Computed values

## L12 Pd3Sn, (110) surface, terminated by half a layer of PdSn over 2 Pd
r2SCAN results
tensile surface stress averaged over directions: 1.5 N/m

## ordered Hf0.25Zr0.75O2 (space group P1), neutral Hf monovacancy (V_Hf), under hafnium-rich conditions
r2SCAN results
defect formation energy: 15.60 eV

## half-Heusler MgAuSn, (110) surface, terminated by MgAuSn over MgAuSn
r2SCAN results
surface energy: 0.90 J/m2

## LaCrSb3 (space group Pbcm), (110) surface, ending in Sb over Sb and La
r2SCAN+rVV10 results
work function: 4.38 eV

## neodymium metaphosphate (NdP3O9) (space group C2221), (110) surface, terminated by NdO over 2 O, from the bulk band edges
HSE06 results
remark: 4f levels left out
electron affinity: 0.28 eV

## C1 Cr3 Ta3 (space group Fd-3m), (111) surface, terminated by 3 Cr over 3 Ta
r2SCAN results
work function: 4.46 eV

## corundum (aluminum(III) oxide), complex of an Y-on-Al substitution and an Y-on-Al substitution (Y_Al–Y_Al)
PBE0 results
transition level above valence band (+2/+1): 0.57 eV
transition level above valence band (+1/0): 0.95 eV
transition level above valence band (0/-1): 8.26 eV

## Ga1 O6 Pt1 Ta1 (space group P42nm), (110) surface, terminated by 3 O over Pt2Ga2Ta2O6, from the bulk band edges
HSE06 results
ionization energy: 8.44 eV